DFT results

## RuSnRhO$_{6}$ in P4$_{2}$nm
r2SCAN meta-GGA results
unscreened plasma frequency: 0.77 eV
RMS Fermi velocity: 1.07 ×10⁵ m/s
product of electrical resistivity ρ and carrier mean free path λ: 93.3 ×10⁻¹⁶ Ω m²
min. plasma freq.: 0.72 eV
largest principal value of ω$_{p}$: 0.87 eV
ρλ product along the best axis: 77.5 ×10⁻¹⁶ Ω m²

## Mg$_{2}$Tl$_{3}$SbTe$_{6}$ in C2/m
r2SCAN+rVV10 results
mean atoms-in-molecules (AIM) basin volume for Tl: 28.3 Å^3
mean atoms-in-molecules (AIM) basin volume for Mg: 7.0 Å^3
mean atoms-in-molecules (AIM) basin volume for Sb: 25.1 Å^3
mean atoms-in-molecules (AIM) basin volume for Te: 40.2 Å^3

## Ba$_{3}$B$_{4}$H$_{12}$O$_{3}$ in Cmc2$_{1}$
r2SCAN shifted to the HSE06 gap results
E$_{onset}$ (direct absorption, α = 1/μm): 6.42 eV
calculated optical absorption onset relative to E$_{g}$: 1.01 eV
E$_{onset}$ (direct absorption, α = 10/μm): 7.41 eV
direct optical absorption coefficient α at λ = 589 nm: 0.00 per μm
ideal solar conversion efficiency of a 0.5 micron thick PV cell without phonon-assisted absorption: 0.0 %

## SrLi$_{2}$GeTe$_{4}$ in I$\bar{4}$2m
r2SCAN with spin–orbit coupling results
valence-band spin-splitting energy: 0.00 meV
conduction-band spin splitting Δ$_{c}$: 0.00 meV

## AlTi$_{2}$Sc in Cmcm
r2SCAN meta-GGA results
largest sphere-integrated spin magnetic moment: 1.01 μ_B

## RhCoMg$_{4}$La$_{2}$ in Amm2
r2SCAN with spin–orbit coupling results
orbital magnetic moment of cobalt with spins along the b axis: 0.076 μ_B
Co orbital moment for magnetization along the a axis: 0.075 μ_B

## VCrLi$_{2}$O$_{4}$ in P2/m
r2SCAN+U results
V/N: 8.8 Å^3/atom

## ScHf5Rh6 in Cmmm
r2SCAN meta-GGA results
mean atoms-in-molecules (AIM) basin volume for Sc: 10.2 Å^3
mean atoms-in-molecules (AIM) basin volume for Hf: 13.3 Å^3
mean atoms-in-molecules (AIM) basin volume for Rh: 21.5 Å^3

## K6CoS4 in P63mc
r2SCAN+rVV10 shifted to the HSE06 gap results
n$_{o}$(589 nm): 1.93
refractive index n$_{c}$ at 589 nm: 1.91

## TlFe2PdCl8 in C2/m
r2SCAN+U+rVV10 results
m$_{h}$* along b: 0.94 mₑ
a-axis hole effective mass: 3.7 mₑ

## Sn$_{2}$AgPdLa in I$\bar{4}$m2
r2SCAN meta-GGA results
ε$_{1}$ at 633 nm: 1.1
imaginary permittivity ε″ at 633 nm: 14

## Cu$_{3}$Te$_{2}$Se in Imm2
r2SCAN meta-GGA results
perceptual lightness L*: 87
a* value: -3
CIELAB b*: 67
metric chroma C*$_{ab}$: 67